Calculated properties

Q: What does r²SCAN give for B substituting for Si at the Σ5 (310)[001] symmetric tilt grain boundary in fluorite CoSi2 (1.12 solute atoms/nm²) (remark: a lower structure may exist)?
A: The minimum B-Co internuclear distance is 1.96 Å, the minimum B-Si internuclear distance is 2.09 Å, the Bader charge of the B solute is -0.76 e and the change in grain boundary normal expansion with respect to the clean boundary is -0.04 Å.

Q: What does r²SCAN give for B trapped at a vacancy of Al in CoAl [Pm-3m] (B next to 8 Co and 6 Al) (remark: run without spin, though r2SCAN would give the crystal moments)?
A: The shortest boron-cobalt distance is 2.33 Å, the shortest boron-aluminum distance is 2.83 Å and the distance from B to the nearest ideal Al lattice site (vacant) is 0.00 Å.